Formula	Symmetry	Case	Theory	Remark	Result
tetragonal CrZrN2	P4/mmm, tetragonal	-	r2SCAN	-	density of states within about 0.2 eV of the Fermi energy 0.327 states/eV per atom; mean Fermi speed 5.814 10⁵ m/s; DOS spin polarization near E_F 42.44 %; largest on-site spin moment 3.105 Bohr magnetons
orthorhombic Nb3Ta2C2N3	Amm2, orthorhombic	under biaxial strain of +2% in the (001) plane	LDA	-	density of states within about 0.2 eV of the Fermi energy 0.488 states/eV per atom; ΔE vs. the undeformed cell 19.38 meV/atom; average in-plane normal stress (+ tensile, − compressive) 13.99 GPa
orthorhombic Al4Cu2NiPt	Pmmm, orthorhombic	under biaxial strain of -2% in the (001) plane	LDA	-	density of states within about 0.2 eV of the Fermi energy 0.256 states/eV per atom
rhombohedral SnSi4C3Ge2	R3m, rhombohedral	P = 8 GPa	WC	-	density of states within about 0.2 eV of the Fermi energy 0.133 states/eV per atom
AlB2-type HfB2	P6/mmm	-3% uniaxial strain along [0001]	PBE	-	density of states within about 0.2 eV of the Fermi energy 0.098 states/eV per atom; ΔE vs. the undeformed cell 11.90 meV/atom; uniaxial normal stress (compression negative) -12.56 GPa
B2 CuTi	Pm-3m, cubic	relaxed from the CsCl structure type	PBEsol	doubtful	density of states within about 0.2 eV of the Fermi energy 0.985 states/eV per atom; DOS spin polarization near E_F -7.76 %
tetragonal Pb4As	I4/mmm, tetragonal	-	PBEsol+SOC	-	density of states within about 0.2 eV of the Fermi energy 0.511 states/eV per atom
tetragonal Al4Ni3Pd	P4/mmm, tetragonal	-	rVV10	-	density of states within about 0.2 eV of the Fermi energy 0.400 states/eV per atom
bcc elemental ruthenium	-	-	r2SCAN	-	density of states within about 0.2 eV of the Fermi energy 1.848 states/eV per atom; mean Fermi speed 3.906 10⁵ m/s
tetragonal Cr2TaTiC2	P4mm, tetragonal	-	PBEsol	-	density of states within about 0.2 eV of the Fermi energy 0.419 states/eV per atom
cubic Sn3Y	Fm-3m, cubic	P = 3 GPa	RPBE	-	density of states within about 0.2 eV of the Fermi energy 0.700 states/eV per atom
SrZrPt4	F-43m	+1.5% biaxial strain in the (110) plane	PBE	-	density of states within about 0.2 eV of the Fermi energy 0.484 states/eV per atom
NiO	-	sheet	PBEsol	-	density of states within about 0.2 eV of the Fermi energy 0.703 states/eV per atom; DOS spin polarization near E_F -37.24 %; largest on-site spin moment 0.846 Bohr magnetons
CoNiAl2	P4/mmm	-	LDA	-	density of states within about 0.2 eV of the Fermi energy 0.547 states/eV per atom; mean Fermi speed 3.951 10⁵ m/s
tetragonal Ru6NbTa	P4/mmm, tetragonal	-0.75% uniaxial deformation along [100]	PW91	-	density of states within about 0.2 eV of the Fermi energy 1.163 states/eV per atom
C15 Cr2Nb	Fd-3m, cubic	under biaxial strain of +2.4% in the (001) plane	r2SCAN	-	density of states within about 0.2 eV of the Fermi energy 0.905 states/eV per atom